With r²SCAN, we obtain for the (40-1) surface plane of monoclinic Cu2TiS3 in C2/m, No. 12 (terminated by CuS over S, from the bulk band edges) an electron affinity of 4.8 eV.